First-principles data

AM05 run on GaS (Pnnm), (001)-oriented surface, d_slab = 10.9 Å (remark: doubtful: it includes the strain energy of another functional's geometry) finished: surface energy σ = 0.6 J/m2
r²SCAN+rVV10+SOC run on Sc₅Pt₄Sn (P4/mmm), (101)-oriented surface, d_slab = 12.8 Å finished: computed band gap = 0.0 eV
LDA run on ZnTe (P6₃mc), (101̄0)-oriented surface, d_slab = 3.7 Å finished: E_vac − E_CBM = 3.7 eV [experimental value: ZnTe (F-43m): electron affinity = 3.5 eV (300 K)]
PBEsol run on InGa₄As₂Sb₃ (F222) finished: computed occupied-unoccupied gap = 0.000 eV